Calculated properties

Calculations on stannite Cu2CdSnSe4 (+3% uniaxial strain along [110]) with PBEsol yield an energy relative to the unstrained cell of 4.016 meV/atom and a uniaxial stress, positive in tension of 1.843 GPa.
With SevenNet-l3i5 (machine-learned potential), we obtain for Heusler Ru2FeSn (-1.2% biaxial strain in the (001) plane) an energy relative to the unstrained cell of 1.580 meV/atom and a mean in-plane stress, positive in tension of -1.404 GPa.
With GFN1-xTB (tight binding), we obtain for orthorhombic WMo3S8 (tungsten molybdenum sulfide) [Imm2, no. 44] (-1% uniaxial strain along [001]) (remark: doubtful: it relaxed to a cell whose proportions differ from the given one's by over 8%) an energy relative to the unstrained cell of 0.849 meV/atom and a uniaxial stress, positive in tension of -1.560 GPa.
Calculations on trigonal C3Si [P3m1, no. 156] (+1.2% shear strain between [0001] and [1-100]) with Tersoff (force field) yield an energy relative to the unstrained cell of 0.797 meV/atom and a shear stress of 2.420 GPa.
Calculations on tiemannite (HgSe) (+2.4% biaxial strain in the (001) plane) with PBEsol yield an energy relative to the unstrained cell of 3.582 meV/atom and a mean in-plane stress, positive in tension of 0.847 GPa.
Calculations on trigonal ScInN2 (scandium indium nitride) [P3m1, no. 156] (+2.4% biaxial strain in the (0001) plane) with PBE yield an energy relative to the unstrained cell of 10.40 meV/atom and a mean in-plane stress, positive in tension of 4.377 GPa.
Calculations on hexagonal Nb3VSe6 (niobium vanadium selenide) [P6_322, no. 182] (+2.25% uniaxial strain along [1-100]) with PET-OMat-S (machine-learned potential) yield an energy relative to the unstrained cell of 3.980 meV/atom and a uniaxial stress, positive in tension of 2.802 GPa.
With PET-OMat-S (machine-learned potential), we obtain for SnGe3O8 [P2] (-1% uniaxial strain along [001]) an energy relative to the unstrained cell of 0.917 meV/atom and a uniaxial stress, positive in tension of -2.852 GPa.
Calculations on monoclinic In2GaAl3N6 (indium gallium aluminum nitride) [Cm, no. 8] (-2.25% biaxial strain in the (001) plane) with PET-OMat-S (machine-learned potential) yield an energy relative to the unstrained cell of 12.54 meV/atom and a mean in-plane stress, positive in tension of -7.309 GPa.
With PET-OMat-S (machine-learned potential), we obtain for trigonal Zr4Al2CN [P-3m1, no. 164] (-3% uniaxial strain along [11-20]) an energy relative to the unstrained cell of 10.16 meV/atom and a uniaxial stress, positive in tension of -6.485 GPa.
With PET-OMAD-S (machine-learned potential), we obtain for cubic RbO4Cl [F-43m, no. 216] (+1.2% biaxial strain in the (001) plane) an energy relative to the unstrained cell of 0.305 meV/atom and a mean in-plane stress, positive in tension of 0.215 GPa.
With SevenNet-l3i5 (machine-learned potential), we obtain for orthorhombic HfTi2NbSi8 (hafnium titanium niobium silicide) [Amm2, no. 38] (+4.5% biaxial strain in the (001) plane) an energy relative to the unstrained cell of 48.82 meV/atom and a mean in-plane stress, positive in tension of 10.89 GPa.
With PET-OMat-S+D3(BJ) (machine-learned potential), we obtain for orthorhombic GeSiO4 [Cmmm, no. 65] (-1% biaxial strain in the (001) plane) an energy relative to the unstrained cell of 2.404 meV/atom and a mean in-plane stress, positive in tension of -4.538 GPa.
Calculations on rhombohedral Mg3Zn2O5 (magnesium zinc oxide) [R-3m, no. 166] (-1.5% uniaxial strain along [0001]) with rigid-ion Morse (force field) yield an energy relative to the unstrained cell of 1.826 meV/atom and a uniaxial stress, positive in tension of -4.138 GPa.
Calculations on orthorhombic GaAl2B2As5 [Imm2, no. 44] (-1% uniaxial strain along [100]) with MACE-MPA-0+D3(BJ) (machine-learned potential) yield an energy relative to the unstrained cell of 0.589 meV/atom and a uniaxial stress, positive in tension of -1.002 GPa.
With GFN1-xTB (tight binding), we obtain for h-BN [P63/mmc] (+0.75% uniaxial strain along [1-100]) an energy relative to the unstrained cell of 1.233 meV/atom and a uniaxial stress, positive in tension of 5.749 GPa.
Calculations on monoclinic Li3SbNi2O6 [C2/c, no. 15] (+1.5% biaxial strain in the (100) plane) with PET-OMat-S (machine-learned potential) yield an energy relative to the unstrained cell of 3.943 meV/atom and a mean in-plane stress, positive in tension of 4.156 GPa.
Calculations on rhombohedral Ba2PCl [R-3m, no. 166] (+1.5% uniaxial strain along [1-100]) with LDA yield an energy relative to the unstrained cell of 1.021 meV/atom and a uniaxial stress, positive in tension of 0.708 GPa.
Calculations on orthorhombic Ca3ZnF8 (calcium zinc fluoride) [Cmmm, no. 65] (-3.6% biaxial strain in the (100) plane) with MACE-MPA-0 (machine-learned potential) yield an energy relative to the unstrained cell of 22.13 meV/atom and a mean in-plane stress, positive in tension of -6.898 GPa.
Calculations on orthorhombic FeSb2 (iron antimonide) [Pnnm, no. 58] (-2.25% biaxial strain in the (010) plane, other dimensions held) with PBEsol yield an energy relative to the unstrained cell of 19.50 meV/atom and a mean in-plane stress, positive in tension of -7.609 GPa.
Calculations on monoclinic LiInBr2I2 [P2/m, no. 10] (+1% biaxial strain in the (100) plane) with PBE+D3(BJ) yield an energy relative to the unstrained cell of 0.759 meV/atom and a mean in-plane stress, positive in tension of 0.452 GPa.
Calculations on Mo3WS5Se3 [P3m1] (+1.6% biaxial strain in the (0001) plane) with PBE+D3(BJ) yield an energy relative to the unstrained cell of 7.124 meV/atom and a mean in-plane stress, positive in tension of 3.980 GPa.
With MACE-MPA-0 (machine-learned potential), we obtain for layered perovskite Sr2RuO4 [I4/mmm] (-0.8% biaxial strain in the (001) plane) an energy relative to the unstrained cell of 1.061 meV/atom and a mean in-plane stress, positive in tension of -1.569 GPa.
Calculations on 2H-AgAlO2 (+3% biaxial strain in the (0001) plane) with PBEsol yield an energy relative to the unstrained cell of 20.19 meV/atom and a mean in-plane stress, positive in tension of 9.536 GPa.
Calculations on orthorhombic Co-Ni-Al compound CoNiAl2 [Cmcm, no. 63] (+1% biaxial strain in the (001) plane) with MACE-MPA-0 (machine-learned potential) yield an energy relative to the unstrained cell of 2.514 meV/atom and a mean in-plane stress, positive in tension of 3.314 GPa.
With SevenNet-0 (machine-learned potential), we obtain for shandite-type Co3In2S2 (+1.5% shear strain between [0001] and [11-20]) an energy relative to the unstrained cell of 0.410 meV/atom and a shear stress of 0.548 GPa.
Calculations on Cd4Te3Se [P-43m] (+0.5% biaxial strain in the (111) plane) with SevenNet-l3i5 (machine-learned potential) yield an energy relative to the unstrained cell of 0.346 meV/atom and a mean in-plane stress, positive in tension of 0.318 GPa.
With PBE, we obtain for orthorhombic Nb-Mo-Ru-Co compound NbMoRuCo [Pmmm, no. 47] (+2.4% biaxial strain in the (001) plane) (remark: doubtful) an energy relative to the unstrained cell of 9.998 meV/atom.
Calculations on cubic Cs2AgYCl6 (cesium silver yttrium chloride) [Fm-3m, no. 225] (-2% biaxial strain in the (001) plane) with PBEsol yield an energy relative to the unstrained cell of 4.164 meV/atom and a mean in-plane stress, positive in tension of -1.156 GPa.
Calculations on rhombohedral Y3InN4 (yttrium indium nitride) [R-3m, no. 166] (-2.4% uniaxial strain along [0001]) with r2SCAN yield an energy relative to the unstrained cell of 7.739 meV/atom and a uniaxial stress, positive in tension of -6.968 GPa.
With EAM (force field), we obtain for orthorhombic Ni-Ag-Al compound Ni3Ag3Al2 [Pmm2, no. 25] (+2% biaxial strain in the (001) plane) an energy relative to the unstrained cell of 5.033 meV/atom and a mean in-plane stress, positive in tension of 2.603 GPa.
Calculations on tetragonal ZrTiN2 (zirconium titanium nitride) [P4/mmm, no. 123] (+0.75% biaxial strain in the (100) plane) with MACE-MPA-0 (machine-learned potential) yield an energy relative to the unstrained cell of 1.701 meV/atom and a mean in-plane stress, positive in tension of 3.249 GPa.